Calculated properties

Task: estimate the r2SCAN+SOC result for ordered Ge3.5Si2.5C (R3m, No. 160).
Answer: average volume per atom 18.6 Å³ per atom

Task: estimate the r2SCAN+rVV10 result for rhombohedral graphite (carbon) (R-3m, No. 166) (+1% uniaxial strain along [11-20]).
Answer: minimum optical phonon frequency ω_min at the Γ point (imaginary modes negative) 881.8 1/cm

Q: What does MACE-MPA-0 (machine-learned potential) give for Sr2PbSnO6 (P21/c) (at 8 GPa)?
A: The minimum optical phonon frequency ω_min at the Γ point (imaginary modes negative) is 76.39 1/cm.

Q: What does BEEF-vdW give for Ga4NAs2Sb (I-4, No. 82) (remark: without LO-TO splitting)?
A: The highest phonon wavenumber at q = 0 (without LO–TO splitting) is 468 1/cm.

Q: What does PBE0 give for GaBP2 (P-4m2, No. 115) (-1.2% biaxial strain in the (110) plane)?
A: The calculated bandgap is 1.67 eV.

Q: What does rMS-RPBEl give for Ta4Nb4NiPd3 intermetallic (I4mm, No. 107) (at 6 GPa)?
A: The average volume per atom is 16.0 Å³ per atom.

Task: estimate the MACE-MPA-0 (machine-learned potential) result for NiSi2P3 (Imm2, No. 44) (+2% uniaxial strain along [100]).
Answer: average volume per atom 17.3 Å³ per atom

Q: What does DFT-r2SCAN give for Ba2SrAg (P4mm)?
A: The bulk resistivity × MFP, basal plane is 26.38 10⁻¹⁶ Ω m² and the ρλ product along [001] is 26.58 10⁻¹⁶ Ω m².